When the reaction Mo(CH2CHCHCH2)3(g) + 24 N2O(g) → Mo(s) + 12 CO2(g) + 9 H2(g) + 24 N2(g) is calculated with ωB97M(2) with measured sublimation enthalpies (remark: the same calculation in ωB97M-V missed its lab check), the ΔHr at 298 K is -72.71 eV.
We ran HSE06-D3//r2SCAN+rVV10 on H₂O on monoclinic HfO₂(001) after fluorination to 7.6 bridging F per square nanometre (coverage 0.95 per nm², intact) (remark: not checked against measurements; one of several forms of this termination; the surface is metastable, as it has a lower form) and found that its adsorption energy, negative when adsorption is favourable is -1.24 eV.
When the gas-phase dissociation ZnH(OtBu)⁺ → ZnH⁺ + OtBu is calculated with ωB97M-V//ωB97X-D3(BJ) (remark: not checked against measurements), the dissociation energy (T = 0 K) is 2.73 eV.
We ran RPBE on r2SCAN geometries on W diffusion via vacancies in molybdenum hemicarbide (Pbcn, no. 60) (on Mo's site, paired with a vacancy of Mo, axes a < c < b, rich limits set by the pure elements or spontaneous vacancies, ignoring other compounds) (remark: the same calculation in r2SCAN missed its lab check; diffusion in real samples may be far faster) and found that its diffusion activation energy at the equilibrium vacancy concentration under Mo-rich conditions is 5.08 eV and its diffusion activation energy at the equilibrium vacancy concentration under C-rich conditions is 4.81 eV.
When SiCl₃OCH(CH₃)₂* dissociation to CH₃CH(CH₃)O* and SiCl₃* on the silicon-terminated (021) surface of C49-phase TiSi₂ (a < c < b setting) is calculated with harmonic transition-state theory on RPBE//rev-vdW-DF2 (remark: a lower path, on which other bonds change too, may exist; the reactant is unbound in this method, so this means little), the log₁₀ of the forward rate constant kf (s⁻¹) at 200 °C is -8.0, the log₁₀ of the forward rate constant kf (s⁻¹) at 300 °C is -4.6 and the log₁₀ of the forward rate constant kf (s⁻¹) at 400 °C is -2.3.
We ran optB88-vdW//r2SCAN+rVV10 on the reaction C5H7O2* + H2 → Hacac + H* at a full inhibitor layer of acetylacetone (enol) (bound by Hacac + OH* → C5H7O2* + H2O; 2.8 per nm²) on Cu₂O(100) model of the Cu native oxide, with 5.6 bridging OH sites per nm² (1.43 nm² cell) (remark: r2SCAN+rVV10 missed its lab check on layers' densities and losses) and found that its reaction energy from the separated reactants to the adsorbed products is -0.05 eV, its overall reaction energy, separated reactants to separated products is 0.70 eV and its product desorption energy is 0.75 eV.
We ran DFT-r2SCAN on Si-substituted GaN (P63mc, N-site dopant fraction 1.39%, dopant density 6.1×10²⁰ cm⁻³) (periodic array of neutral dopants, at the undoped r2SCAN lattice, site symmetry 3m) (remark: not checked against measurements) and found that its average bond length around Si is 2.229 Å, its d_min(Si–NN) is 2.210 Å, its length of the longest bond between silicon and its nearest neighbours is 2.235 Å, its shift of Si away from its nominal lattice site is 0.04 Å, its net magnetisation per impurity atom is 1 μB and its mean nearest-neighbour distance at the substitution site in the pristine host is 1.948 Å.
When the gas-phase reaction SnCl3(OAc) → SnCl3 + OAc is calculated with a collision-limit estimate on r2SCAN-D4//PBE0-D3(BJ) (remark: not checked against measurements), the upper-bound log10 k(p→∞) at 200 °C, with k in s⁻¹ is -15.2, the upper-bound log10 k(p→∞) at 300 °C, with k in s⁻¹ is -9.1 and the upper-bound log10 k(p→∞) at 400 °C, with k in s⁻¹ is -4.8.